We ran r2SCAN on Na2Al2O(BO3)2 in C2 and found that its enthalpy of formation is -2.77 eV per atom.
When Pt3CdGa2 in P6/mmm is calculated with r2SCAN, the enthalpy of formation is -0.60 eV per atom.
When CeIr2Al in R-3m is calculated with r2SCAN, the enthalpy of formation is -0.96 eV per atom.
We ran optB86b-vdW on NbO2I in P2_1/m and found that its enthalpy of formation is -2.12 eV per atom.